* Pd15CuBi4 [P4/mmm]: r2SCAN meta-GGA mean Bader basin volume (Pd) 16.4 Å³, mean Bader basin volume (Cu) 11.8 Å³, mean Bader basin volume (Bi) 18.6 Å³
* Sc5RuIn4 [P4/mmm]: r2SCAN meta-GGA mean Bader basin volume (Sc) 12.9 Å³, mean Bader basin volume (Ru) 25.6 Å³, mean Bader basin volume (In) 30.5 Å³